Calculations on a missing hafnium atom in monoclinic HfO2 (P2_1/c) (net spin 0 μB at charge 0 and 1 μB at charge -1) with HISS (remark: this method missed its lab check) yield a transition level above valence band (0/-1) of 2.51 eV and a transition level below conduction band (0/-1) of 4.07 eV.
When SiC (4H, P63mc) is measured, the defect level below the conduction band is 0.15 eV (for Cr, donor), the defect level below the conduction band is 0.18 eV (for Cr, double acceptor, (-/2-) charge transition, quasicubic site, 51Cr implanted, DLTS) and the defect level below the conduction band is 0.15 eV (for Cr, double acceptor, (-/2-) charge transition, hexagonal site, 51Cr implanted, DLTS). With DFT-HSE06, we obtain for Cr on Si's site in 4H-SiC (P63mc) (on the 2b site with 4 C neighbours at a mean 1.89 Å) (remark: less sure for a partly filled d or f shell; a charge may not be stable; the host's gap may be too narrow; this method missed its lab check) a transition level above valence band (+1/0) of 0.06 eV, a transition level below conduction band (+1/0) of 3.08 eV, a transition level above valence band (-1/-2) of 3.05 eV and a transition level below conduction band (-1/-2) of 0.09 eV.
With DFT-HSE06, we obtain for Re on Si's site in β-Si3N4 (P63/m) (net spin 1 μB at charge -4 and 2 μB at charge -5, in a metastable form at charge -4) (remark: one charge is never the lowest (negative U); a lower electronic state was found; an unsure charge correction) a transition level above valence band (-4/-5) of 4.40 eV and a transition level below conduction band (-4/-5) of 1.37 eV.
With DD-r2SCAN, we obtain for a sulfur-vacancy complex in diamond cubic Si (Fd-3m) (net spin 1 μB at charge +1 and 0 μB at charge 0) (remark: the spin is unsure) a transition level above valence band (+1/0) of 0.60 eV and a transition level below conduction band (+1/0) of 0.55 eV.
With dielectric-dependent range-separated hybrid r2SCAN, we obtain for an in-layer selenium interstitial in freestanding single-layer 2H-WSe2 biaxially stretched by 2% (remark: such values missed their lab check) a transition level above valence band (+2/+1) of 0.11 eV, a transition level below conduction band (+2/+1) of 2.18 eV and a transition level relative to the vacuum level (+2/+1) of -5.73 eV.
With r2SCAN+rVV10 + SOC, we obtain for interstitial vanadium inside the layer in free-standing monolayer 2H-MoS2 (remark: the same atoms are lower as another defect; such values missed their lab check) a transition level above valence band (+1/0) of 0.29 eV, a transition level below conduction band (+1/0) of 1.44 eV, a transition level relative to the vacuum level (+1/0) of -5.84 eV, a transition level above valence band (0/-1) of 1.16 eV, a transition level below conduction band (0/-1) of 0.57 eV and a transition level relative to the vacuum level (0/-1) of -4.97 eV.
Calculations on cadmium on the zirconium site in ZrO2 (Pca2_1) with G0W0 from r2SCAN + r2SCAN relaxation energies (remark: a charge may not be stable; the host's gap may be too narrow; the carriers probably lie mostly on the host's atoms; not converged with the cell's size; not checked against measurements) yield a transition level above valence band (0/-1) of 1.33 eV and a transition level above valence band (-1/-2) of 0.72 eV.